SiO$_{2}$ on (110) silicon, Si atom (bonded to 4 O at 1.60 to 1.62 Å; 3.9 Å into the amorphous SiO2 from the interface) in a stack; HSE06 ΔSCF (remark: atoms' shifts narrowly missed their lab check; one small model of the interface; the frozen core made Si's shifts 12% too large in test molecules; includes this model's interface dipole); Si 2p CLS vs. mean BE inside the Si 3.73 eV